We ran r2SCAN+rVV10 on H<sub>2</sub>S adsorbed on Cl-terminated Ge(100)-(2×1) with one Cl per dimer atom (coverage 0.78 × 10¹⁴ cm⁻², molecular state) and found that its sum of the net atomic Bader charges over the adsorbate is 0.01 e and its vacuum-level change caused by the adsorbate is 0.13 eV.

We ran r2SCAN+rVV10 on AsCl3 adsorbed on hydroxylated α-Al2O3(0001), with 15.3 bridging OH per nm² (coverage 0.73 per nm², intact) and found that its sum of the net atomic Bader charges over the adsorbate is -0.04 e and its vacuum-level change caused by the adsorbate is 0.93 eV.

When trimethyl(pyrrolidino)silane adsorbed on hydroxylated monoclinic HfO2(-111), with 2.3 terminal OH and 2.3 bridging OH per nm² (coverage 0.76 × 10¹⁴ cm⁻², molecular state) is calculated with r2SCAN+rVV10, the sum of the net atomic Bader charges over the adsorbate is 0.07 e and the vacuum-level change caused by the adsorbate is -0.67 eV.

We ran rev-vdW-DF2 on Al(CH<sub>3</sub>)<sub>2</sub>Cl<sub>2</sub> on Al-terminated γ-TiAl(110) (remark: some starts fell apart, so it may be short-lived) and found that its Bader net charge Q<sub>ads</sub> is -0.95 e, its ΔWF on adsorption, 1.37 nm² per adsorbate is 0.32 eV and its highest harmonic wavenumber of the adsorbate is 3012 cm-1.

When dicobalt hexacarbonyl tert-butylacetylene adsorbed on hydroxylated monoclinic ZrO2(-111), with 4.5 bridging OH per nm² (coverage 0.75 per nm², intact) is calculated with r2SCAN+rVV10 (remark: at best metastable, as a reacted form is lower in r2SCAN+rVV10), the sum of the net atomic Bader charges over the adsorbate is -0.04 e and the vacuum-level change caused by the adsorbate is -0.14 eV.

We ran r2SCAN+rVV10 on CF4 adsorbed on Si(100)-(2×1), with one NH2 and one H on each dimer, and every NH2 on the same side of the row (coverage 0.85 per nm², intact) and found that its sum of the net atomic Bader charges over the adsorbate is -0.03 e and its vacuum-level change caused by the adsorbate is 0.03 eV.

When HCOOH adsorbed on a-Si<sub>2</sub>N<sub>2</sub>O (1.7 NH<sub>2</sub> nm⁻², 3.4 OH nm⁻², 3.4 NH nm⁻²) (coverage 0.85 × 10¹⁴ cm⁻², molecular state) is calculated with r2SCAN+rVV10 (remark: one small patch, and a learned potential made the glass; the surface is metastable, as it has a lower form), the sum of the net atomic Bader charges over the adsorbate is -0.07 e and the vacuum-level change caused by the adsorbate is 0.12 eV.

We ran r2SCAN+rVV10 on phenol adsorbed on bare TiN(100) (coverage 0.86 × 10¹⁴ cm⁻², molecular state) and found that its sum of the net atomic Bader charges over the adsorbate is -0.08 e and its adsorbate-induced work function change is -0.15 eV.

When MoCl<sub>5</sub> adsorbed at the bare (101) facet of anatase-phase TiO<sub>2</sub> (coverage 0.86 × 10¹⁴ cm⁻², molecular state) is calculated with r2SCAN+rVV10, the sum of the net atomic Bader charges over the adsorbate is -0.28 e, the vacuum-level change caused by the adsorbate is 0.57 eV and the absolute net spin population of the adsorbate from Hirshfeld analysis is 1.01 μ_B.

When pyridine adsorbed on amorphous InGaZnO4 with 6.9 OH per nm² (coverage 0.86 × 10¹⁴ cm⁻², molecular state) is calculated with r2SCAN+rVV10 (remark: one small patch, and a learned potential made the glass; the surface is metastable, as it has a lower form; a bond of the surface opens), the sum of the net atomic Bader charges over the adsorbate is 0.10 e and the vacuum-level change caused by the adsorbate is -0.47 eV.

When WCl5 adsorbed on hydroxylated wurtzite ZnO(10-10), with 3.0 terminal OH, 3.0 bridging OH and 3.0 H2O per nm² (coverage 0.75 per nm², intact) is calculated with r2SCAN+rVV10 (remark: a bond of the surface opens), the sum of the net atomic Bader charges over the adsorbate is -0.53 e, the vacuum-level change caused by the adsorbate is 1.41 eV and the absolute net spin population of the adsorbate from Hirshfeld analysis is 1.01 μ_B.

We ran rev-vdW-DF2 on SiCH2CHCH2 adsorbed on Si-terminated NiSi2(111) and found that its Bader net charge Q<sub>ads</sub> is -1.00 e, its ΔWF on adsorption, 1.15 nm² per adsorbate is -0.39 eV and its highest harmonic wavenumber of the adsorbate is 2974 cm-1.

When hydrogen adatom on a clean cobalt (0001) surface (θ = 1.19 nm⁻²) is calculated with r2SCAN+rVV10, the sum of the net atomic Bader charges over the adsorbate is -0.36 e, the adsorbate-induced work function change is -0.02 eV and the absolute net spin population of the adsorbate from Hirshfeld analysis is 0.01 μ_B.

We ran rev-vdW-DF2 on Ru(C2H5)Cp(CO)2 adsorbed on Ru(0001) precovered with 5.0 C2H5 per nm² (1.59 nm² of surface per periodic cell) (remark: the layer rearranges into a higher form than its reference, and a lower one may exist; the search may have missed a lower arrangement of the layer) and found that its Bader net charge Q<sub>ads</sub> is -1.09 e, its change in work function due to adsorption is 0.10 eV and its highest harmonic wavenumber of the adsorbate is 3177 cm-1.

We ran rev-vdW-DF2 on Al(CH<sub>3</sub>CH(CH<sub>2</sub>)CH<sub>3</sub>)2(ads) on Al<sub>3</sub>Ti(110) (Al termination) (remark: some starts fell apart, so it may be short-lived) and found that its Bader net charge Q<sub>ads</sub> is -0.11 e, its ΔWF on adsorption, 1.4 nm² per adsorbate is -0.07 eV and its highest harmonic wavenumber of the adsorbate is 3000 cm-1.

When tBuNH2 adsorbed on Ir(111), with a quarter layer of O in fcc hollows (2×2) (coverage 0.98 × 10¹⁴ cm⁻², molecular state) is calculated with r2SCAN+rVV10, the sum of the net atomic Bader charges over the adsorbate is 0.26 e and the adsorbate-induced work function change is -1.24 eV.

When Rh(CH<sub>3</sub>)(CO)<sub>2</sub> adsorbed on RhAl(110) exposing both Al and Rh atoms is calculated with rev-vdW-DF2, the Bader net charge Q<sub>ads</sub> is -1.05 e, the ΔWF on adsorption, 1.01 nm² per adsorbate is 0.33 eV and the highest harmonic wavenumber of the adsorbate is 3093 cm-1.

We ran rev-vdW-DF2 on the Si-terminated MoSi<sub>2</sub>(10-11) slab (hexagonal bulk structure) with SiHCH<sub>3</sub> adsorbed and found that its Bader net charge Q<sub>ads</sub> is -0.08 e, its ΔWF on adsorption, 1.07 nm² per adsorbate is -0.49 eV and its highest harmonic wavenumber of the adsorbate is 3034 cm-1.

When NMe3 adsorbed on bare CoSi2(111), ending in a Si-Co-Si trilayer (coverage 0.91 × 10¹⁴ cm⁻², molecular state) is calculated with r2SCAN+rVV10, the sum of the net atomic Bader charges over the adsorbate is -0.02 e and the adsorbate-induced work function change is -1.36 eV.

We ran rev-vdW-DF2 on NH/Mo(110) with 12.5 NH nm⁻² preadsorbed (1.12 nm² of surface per periodic cell) (remark: the layer rearranges into a higher form than its reference, and a lower one may exist) and found that its Bader net charge Q<sub>ads</sub> is -0.91 e, its change in work function due to adsorption is -0.05 eV and its highest harmonic wavenumber of the adsorbate is 3247 cm-1.

When RhCl(PF3) on the (111) surface of rhodium precovered with 6.0 nitrogen atoms per nm² (slab area 1.01 × 10⁻¹⁴ cm² per cell) is calculated with rev-vdW-DF2 (remark: the layer has a lower arrangement that the search missed), the Bader net charge Q<sub>ads</sub> is 0.13 e, the change in work function due to adsorption is -0.19 eV and the highest harmonic wavenumber of the adsorbate is 848 cm-1.

When CH2C adsorbed on Cu(111) is calculated with rev-vdW-DF2, the Bader net charge Q<sub>ads</sub> is -0.45 e, the ΔWF on adsorption, 0.9 nm² per adsorbate is -0.36 eV and the highest harmonic wavenumber of the adsorbate is 3059 cm-1.

We ran r2SCAN+rVV10 on atomic F adsorbed on α-quartz SiO2(10-10) with 7.6 vicinal silanols per nm² (θ = 0.76 nm⁻²) and found that its sum of the net atomic Bader charges over the adsorbate is -0.86 e, its vacuum-level change caused by the adsorbate is 0.11 eV and its absolute net spin population of the adsorbate from Hirshfeld analysis is 0.03 μ_B.

We ran rev-vdW-DF2 on TaCp adsorbed on Al-terminated Al3Ta(110) and found that its Bader net charge Q<sub>ads</sub> is -0.42 e, its ΔWF on adsorption, 1.4 nm² per adsorbate is -0.14 eV and its highest harmonic wavenumber of the adsorbate is 3158 cm-1.